Calculated properties

Task: estimate the DFT-PBEsol result for a Rb3CrH6(110) slab (#225) (6.2 Å slab).
Answer: E_vac − E_VBM 2.9 eV

Task: estimate the TPSS result for ZrTaTiWC4 (#8) (remark: doubtful: it includes the strain energy of another functional's geometry).
Answer: formation energy per atom -0.7 eV per atom

Task: estimate the hybrid DFT (HSE06) result for a CuIrS2(100) slab (#12) (5.8 Å slab) (remark: doubtful: the cells may differ in a second way, such as a distortion that only some of them made, so their differences needn't come from the stated change).
Answer: E_vac − E_CBM 3.1 eV

Q: What does r2SCAN+SOC give for Sc7WSi16 (#2) (near configuration) (remark: doubtful: it includes the strain energy of another functional's geometry)?
A: The binding energy Eb of the defect pair (negative for attraction) is -0.065 eV.

Q: What does rVV10 give for a two-dimensional crystal of SbSeCl (#166) (5-layer slab) (remark: doubtful)?
A: The E_vac − E_CBM is 5.7 eV.

Q: What does r2SCAN+SOC give for Nb substituting for Hf in full-Heusler HfNi2Sn (Fm-3m) (1 in 8)?
A: The energy of substitution is 1.0 eV.

Q: What does r2SCAN+rVV10 give for an Y2PdAuAl4(010) slab (#38) (10.9 Å slab)?
A: The work function φ is 4.1 eV.

Task: estimate the DFT (r2SCAN) result for a ThCr2Si2-type BaRu2As2(101) slab (11.8 Å slab).
Answer: mean nearest-neighbour distance 2.603 angstrom, film thickness measured between the outermost atomic centers 10.64 angstrom and shortest interatomic distance 2.370 angstrom

Task: estimate the DFT-PBEsol result for ordered Ga0.8Al0.2P0.6As0.4 (#8).
Answer: calculated largest spacing between adjacent energy levels near the Fermi level 1.351 eV and calculated HOMO-LUMO gap 1.351 eV

Task: estimate the vdW-DF2 result for a neutral Cu vacancy in Cu2MnSiSe4 (#121) (32 atoms/cell).
Answer: total spin moment per cell 19 μB and maximum site-projected spin moment 4.106 μB

Q: What does DFT-PBEsol give for Se incorporated on the Sb sublattice (next to 3 Cd and 1 Sb) in Cd3Tl2Sb3 (#2) (1 out of 12)?
A: The energy of substitution is -0.3 eV.

Q: What does DFT-PBEsol give for Si incorporated on the Ga sublattice in Y2Ir3Ga (#194) (1 out of 6)?
A: The D(E) averaged from about 0.4 eV below to about 0.4 eV above EF is 0.581 states/eV per atom.

Task: estimate the hybrid DFT (HSE06) result for an ordered Hg0.2Zn0.8S0.6Te0.4(010) slab (#8) (8.1 Å slab).
Answer: E_surf 0.2 J/m²

Q: What does DFT (r2SCAN) give for the (010) surface of GaAlS3 (Pnma) (7.1 Å film)?
A: The E_vac − E_VBM is 7.0 eV.

Task: estimate the r2SCAN+D3(BJ)-ATM+SOC result for a RhCu5Al6(010) slab (#65) (18.9 Å slab).
Answer: calculated E_gap 0.0 eV

Q: What does DFT-PBEsol give for P incorporated on the O sublattice (site 2 of 8) in ordered Hf0.75Zr0.25O2 (#6) (1 out of 16)?
A: The total spin moment per cell is 1 μB and the maximum site-projected spin moment is 0.379 μB.

Q: What does hybrid DFT (HSE06) give for Ge incorporated on the Sb sublattice in NaBeSb (#194) (1 out of 8)?
A: The calculated largest spacing between adjacent energy levels near the Fermi level is 1.260 eV and the calculated HOMO-LUMO gap is 0.000 eV.

Task: estimate the MACE-MPA-0 (machine-learned potential) result for BaSrIn (#216).
Answer: formation energy per atom -0.2 eV per atom

Q: What does DFT-PBEsol give for the (010) surface of Sc6IrCo5 (Cmmm) (6.6 Å film)?
A: The D(E) averaged from about 0.2 eV below to about 0.2 eV above EF is 1.063 states/eV per atom and the maximum site-projected spin moment is 0.001 μB.

Q: What does DFT (LDA) give for Cu incorporated on the Cd sublattice in ordered Mg0.5Cd0.5Se0.75Te0.25 (#5) (25% Cu doping)?
A: The calculated largest spacing between adjacent energy levels near the Fermi level is 1.186 eV and the calculated HOMO-LUMO gap is 0.000 eV.

Q: What does r2SCAN+SOC give for Ta incorporated on the Nb sublattice (site 1 of 2) in Hf2Nb3C5 (#12) (1 out of 9)?
A: The D(E) averaged from about 0.4 eV below to about 0.4 eV above EF is 0.277 states/eV per atom.

Q: What does PET-OMat-S (machine-learned potential) give for TaNbPd6 (P-6m2)?
A: The average volume per atom is 16 Å^3/atom.

Q: What does DFT (r2SCAN) give for a neutral Rh vacancy (site 2 of 2) in Rh3Pd (I4/mmm) (32-atom cell)?
A: The average outward displacement of the defect's nearest neighbors is -0.022 angstrom and the maximum atomic displacement in the host lattice is 0.074 angstrom.

Q: What does hybrid DFT (HSE06) give for a neutral Ga antisite on the Ir site in IrZnGa4 (#140) (24 atoms/cell)?
A: The D(E) averaged from about 0.4 eV below to about 0.4 eV above EF is 0.326 states/eV per atom.